Computed values

At the r2SCAN level, a Si dangling bond (backed by three C) near the interface of SiO2 on 4H-SiC(11-20) (0.8 Å into the 4H-SiC from interface 1, total charge 0, reaction: Si-H + H′2 → Si-H′ + HH′) (remark: one path at one site in one model; an end point may not be fully relaxed; the path dips below its end; the products have a lower arrangement; the same calculation in HSE06 missed its lab check) shows a relative energy of the final state (zero = neutral passivated site alone + H₂ gas) of 0.16 eV.